Calculated properties

free monolayer of h-BN, recoil ejection of B from the surface, kick 50° from the outward normal at a random open azimuth to the B atom, which has 3 B-N bonds to the surface and is outermost, 4.06 nm² cell at 0 K, one trajectory after a recoil of 20.46 eV / r²SCAN molecular dynamics / magnetisation integrated within the B's atomic spheres at t = 82.53 fs 0.40 μ_B